Compound, Space group, Theory, Remark, Result
Y2Po2O7, Fd-3m, DFT-r2SCAN, -, bulk modulus 149 GPa
rhombohedral GaCrO3(11-20), "R3c, rhombohedral", DFT-r2SCAN, -, γ_surf 1.9 J/m^2
monoclinic BaAl2As2, "P21/c, monoclinic", DFT-r2SCAN, -, density 4.30 g/cm^3; signed distance to the hull of all other phases (positive above) 6 meV per atom
hexagonal Ti2PTe2, "P63/mmc, hexagonal", r2SCAN+rVV10, -, total magnetic moment per atom 0.0 Bohr magnetons per atom
orthorhombic Sc3WRe5, "Imma, orthorhombic", DFT-r2SCAN, -, mean atomic volume 17 Å³/atom
triclinic CuZn19SnGe19N40, "P1, triclinic", DFT-r2SCAN, the magnetic order is undecided, max. atomic moment 0.54 Bohr magnetons
trigonal Y18MnMo5O36, "P-3, trigonal", r2SCAN+U, -, density 5.28 g/cm^3; signed distance to the hull of all other phases (positive above) 5 meV per atom
monoclinic W2ReRh3, "P2/c, monoclinic", "phonons alone in r2SCAN, at 300 K", -, r2SCAN electron mean free path at 300 K 8.1 nm